Simulation summary

PBEsol run on erbium-doped zinc blende GaN, 50 at.% on the cation sublattice, relaxed lattice parameters and positions (zero stress), one Ga24Er24N48 SQS, no configurational averaging (remark: not checked against measurements) finished: energy difference from the wurtzite phase, E − E_wurtzite = 113.1 meV per formula unit
r2SCAN on HSE06 geometries run on Si, Sb_Si–Zn_Si center, spin-1/2 center with charge 0, near-Cs symmetry (remark: probably depends on the cell's size) finished: N↑ − N↓ summed over all Sb atoms = 0.00 electrons, N↑ − N↓ summed over all Si atoms = 0.90 electrons, N↑ − N↓ summed over all Zn atoms = 0.10 electrons
r2SCAN with semicore states run on amorphous multicomponent oxide with In, Ga and Zn cations in a mole ratio of 2:1:2, Zn atom (bonded to 4 O at 1.82 to 2.32 Å), non-defective cell, melt-quench realization 2 (remark: such values missed their lab check; a learned potential made the glass) finished: QCC C_Q for Zn-67 = -39.9 MHz
HSE06-D3(BJ)//r2SCAN+rVV10 with a CCSD(T) cluster correction run on SiO2(101) (α-cristobalite, 4.9 F/nm²), etch step (*O)2SiF2 + CF2(g) → (*O)SiF2-CF2-*O (CF2 inserting into the Si-O back bond; once the site has reacted with 1 HF), 1.63 nm² supercell (remark: r2SCAN+rVV10 missed its lab check on barriers) finished: ΔE‡ relative to the adsorbed reactants = 0.85 eV, TS energy relative to isolated reactants = 0.67 eV, reverse barrier = 1.11 eV, overall barrier height (largest energy of any state relative to any preceding state) = 0.85 eV
r2SCAN ΔSCF on r2SCAN+rVV10 geometries run on hydroxylated monoclinic ZrO2(-111), with 4.5 bridging OH per nm², surface Zr atom (bonded to 6 O, and to O of the adsorbate; 1.5 Å below the adsorbate-free surface's top heavy atom; one of 2 alike) beside intact adsorbed RuO4, coverage 0.75 per nm² (remark: its lab check passed, but had no case like this; a bond of the surface opens; less sure for a transition metal in a compound) finished: XPS chemical shift of Zr 3d5/2 from the substrate component = -0.03 eV, initial-state component of the Zr 3d5/2 binding energy shift with respect to the substrate line = -0.11 eV, final-state contribution to the Zr 3d5/2 core-level shift relative to the substrate peak = 0.08 eV
r²SCAN run on O_i defect in amorphous In-Ga-Zn oxide, cation ratio In:Ga:Zn = 3:1:1, site forming a peroxide in charge state 0, one O bonded to Ga (1.89 Å) and In (2.23 Å), the other to Zn (2.03 Å) and In (2.24 Å) (remark: a learned potential made the glass; not checked against measurements, and a related check on crystals missed; a single hole may be bound too weakly; one site in one model) finished: defect correlation energy U_eff = -0.91 eV
r2SCAN+rVV10 run on W on Mo's site in free-standing monolayer 2H-MoTe2 finished: stable charge state at midgap Fermi level = 0.00 e
r2SCAN ΔSCF on r2SCAN+rVV10 geometries run on bare TiN(100), surface Ti atom (bonded to 5 N, and to O of the adsorbate; 0.1 Å below the adsorbate-free surface's top heavy atom) beside intact adsorbed iPrOH, coverage 0.86 per nm² (remark: its lab check passed, but had no case like this; its calibration, in a metal, may not carry over) finished: binding energy E_b of the titanium 2p3/2 level with respect to the Fermi energy after calibration to one experimental line = 454.89 eV
CCSD(T)//PBE0-D3(BJ) run on gas-phase reaction TiEt4 + NH3 → TiEt3(NH2) + C2H6 (remark: not checked against measurements) finished: heat of reaction at 298 K (ΔH, negative if exothermic) = -117.9 kJ mol⁻¹
r2SCAN+rVV10 run on adsorbate-free wurtzite ZnO(10-10), ligand transfer O* + COCl2 → O-COCl* + Cl*, which hands Cl to a top Zn atom (originally bonded to 3 O), surface unit cell of 1.34 nm² (remark: not checked against measurements) finished: binding energy of the reactant on the surface before reaction (negative if bound) = -0.83 eV, ΔE_rxn (separated reactants → product) = -3.10 eV
r2SCAN on HSE06 geometries run on BN (F-43m), O on N's site, charge 0, spin 1/2, about Td symmetry, nucleus: B with 3 N at 1.53 Å and 1 O at 1.65 Å, with the most spin, mean of 4 alike (remark: this charge is never the stable one; may not be the lowest state of this charge; not fully relaxed; the cell is far too small for this state; in a test radical the isotropic part was over 25% off the all-electron value) finished: isotropic hyperfine parameter a for ¹¹B = 7.99 MHz, ¹¹B anisotropic hyperfine constant b (A∥ = a + 2b) = 2.91 MHz
ωB97M-V//PBE0-D3(BJ) run on gaseous Mo(C2Me2)(CO)5, C2Me2: 2-butyne finished: ground-state spin multiplicity, M = 2S + 1 = 1
LAK on r2SCAN geometries run on amorphous multicomponent oxide with In, Ga and Zn cations in a mole ratio of 2:3:1, In atom (bonded to 6 O; 2.52 Å from the defect) at an O vacancy (charge +2; the missing O was bonded to 2 In, 1 Ga and 1 Zn; nearest metals Ga at 1.7 Å, Zn at 2.1 Å, In at 2.4 Å, In at 2.5 Å and In at 3.5 Å) (remark: such values missed their lab check, which had only other elements; a learned potential made the glass; includes a lasting rearrangement of the glass) finished: nuclear quadrupole interaction constant C_Q(¹¹⁵In) = 116 MHz
r²SCAN run on Al4Ca (#139), off-center Cl on the Al site, Wyckoff position 4e (Al) (remark: not checked against measurements; a host atom left its site as it relaxed) finished: relative formation energy of Cl (most stable site = 0) under extreme Al-rich conditions, at which a native defect forms at no energy cost = 0.67 eV, relative formation energy of Cl (most stable site = 0) under extreme Ca-rich conditions, at which a native defect forms at no energy cost = 0.00 eV, formation energy above that of the most favorable Cl site, for chemical potentials at the middle of their allowed range = 0.00 eV
r2SCAN ΔSCF on HSE06 geometries run on HfSiO4 on (001) silicon, mean line of the regular Hf atoms inside the amorphous HfSiO4 in a stack (remark: one small model of the interface) finished: difference of the Hf 4f binding energy from that of gaseous HfF4 (the solid's counted from the valence band maximum of Si, and the gas's from the vacuum level) = -7.96 eV
r2SCAN + SOC + Boltzmann transport with a constant mean free path run on Lu2Zn17 (R-3m), r2SCAN structure (remark: the same calculation in r2SCAN missed its lab check; the mean Hall coefficient's sign depends on the scattering that is assumed) finished: ordinary Hall coefficient R_0 at 295 K in a weak field parallel to a (negative for electron-like carriers) = 1.12 ×10⁻¹⁰ m³/C, ordinary Hall resistivity per unit field ρ_H/B at 295 K for weak B along c (negative for electron-like conduction) = 3.20 ×10⁻¹⁰ m³/C, direction-averaged initial slope dρ_H/dB of the ordinary Hall resistivity at 295 K (negative if electron-like) = 1.82 ×10⁻¹⁰ m³/C
ωB97M-V//r2SCAN+rVV10 with a CCSD(T) cluster correction run on amorphous Si2N2O with 1.7 NH2, 3.4 OH and 3.4 NH per nm², reaction O-H* + SiMe3(NMe2) → O-SiMe3* + HNMe2 (SiMe3(NMe2) = (dimethylamino)trimethylsilane), 1.18 nm² cell (remark: not checked against measurements; its edge-sharing tetrahedra may be unusually reactive; one patch of a glass that a learned potential made; the slab has a lower form) finished: reaction energy before product desorption, relative to the separated reactants = -1.36 eV, ΔE_rxn (separated reactants → separated products) = -0.99 eV, by-product desorption energy = 0.38 eV
B2GP-PLYP-D3(BJ)//ωB97X-D3(BJ) run on gaseous Mo(NH2)2, name: diamidomolybdenum (remark: not checked against measurements; spin-contaminated) finished: vertical electron affinity (VEA) = 0.32 eV, adiabatic EA = 0.42 eV, vertical photodetachment energy of the anion = 0.40 eV
transition-state theory on HSE06-D3(BJ)//r2SCAN+rVV10 run on Cu2O(100) with 5.6 bridging OH per nm² (a model of copper's native oxide), MoCl5 adsorbed on a full inhibitor layer of butylphosphonic acid (bound by BuPO3H2 + OH* → PC4H10O3* + H2O; 5.6 per nm²), less one molecule per cell,, 1.43 nm² cell (remark: not checked against measurements; its electronic state is in doubt; the adsorbed precursor is ionized, so this holds only at about one per cell; the reference layer relaxed to a lower form; with estimated vibrations) finished: activation energy for molecular desorption from the Arrhenius equation at 400 °C = 0.80 eV, base-10 logarithm of the rate constant for desorption of the intact molecule in s⁻¹ at 250 °C = 8.6, base-10 logarithm of the rate constant for desorption of the intact molecule in s⁻¹ at 400 °C = 10.4, base-10 logarithm of the rate constant for desorption of the intact molecule in s⁻¹ at 550 °C = 11.4
transition-state theory on rev-vdW-DF2//r2SCAN+rVV10 run on OH-terminated amorphous TiO2 (4.1 OH nm⁻²), reaction O-H* + Hf(NMe2)4 → O-Hf(NMe2)3* + HNMe2 (Hf(NMe2)4 = tetrakis(dimethylamido)hafnium) at a full inhibitor layer of aniline (bound by aniline + OH* → C6H6N* + H2O; 2.7 per nm²), less one molecule per cell,, at a gas pressure of 10 Pa, in a 1.46 nm² simulation cell (remark: not checked against measurements; from a constrained structure, not a true saddle; one patch of a glass that a learned potential made; the separated products may be too high; with estimated vibrations) finished: log10 of the net rate per site in s⁻¹ at 150 °C, for this reaction in the absence of competing ones = 4.1, log10 of the net rate per site in s⁻¹ at 250 °C, for this reaction in the absence of competing ones = 4.1, log10 of the net rate per site in s⁻¹ at 350 °C, for this reaction in the absence of competing ones = 3.8
r2SCAN+rVV10 run on polar orthorhombic (Pca21) HfO2 with Al on 12.5% of the cation sites, Ti on 6.25% of the cation sites and compensating vacancies on 3.12% of the O sites, stress-free, one quasi-random Hf26Al4Ti2O62 cell, uniform polarization reversal with the polar and spacer layers swapping roles (remark: the polar phase is strongly distorted) finished: volume per cation at the transition state = 32.43 Å³, calculated VBM–CBM gap (at the transition state) = 3.36 eV
rev-vdW-DF2//r2SCAN+rVV10 run on OH-terminated amorphous Al2O3 (7.2 OH nm⁻²), reaction O-H* + Ru(cymene)(chd) → O-Ru(chd)(cymene·H)* (Ru(cymene)(chd) = (1,3-cyclohexadiene)(p-cymene)ruthenium), 1.11 nm² surface unit cell (remark: not checked against measurements; one patch of a glass that a learned potential made; the slab has a lower form) finished: reaction energy before product desorption, relative to the separated reactants = 0.06 eV
r2SCAN+rVV10//rev-vdW-DF2 run on the reaction MoO(N(CH3)2)* → MoO* + N(CH3)2* on Mo(321) (remark: the same calculation in rev-vdW-DF2 missed its lab check) finished: E_a from the adsorbed reactant = 0.65 eV
r2SCAN+rVV10 run on OH-terminated amorphous HfO2 (6.7 OH nm⁻²), reaction [C2H5O]* + HfCp(NMe2)3 → NMe2* + [C2H5O]Hf(C5H5)(NMe2)2 (HfCp(NMe2)3 = (cyclopentadienyl)tris(dimethylamido)hafnium) at a full inhibitor layer of ethanol (bound by EtOH + OH* → C2H5O* + H2O; 5.9 per nm²), less one molecule per cell,, 1.19 nm² surface unit cell (remark: not checked against measurements; in the adsorbed product the ligand only bridges to the surface; one patch of a glass that a learned potential made) finished: reaction energy before product desorption, relative to the separated reactants = 1.47 eV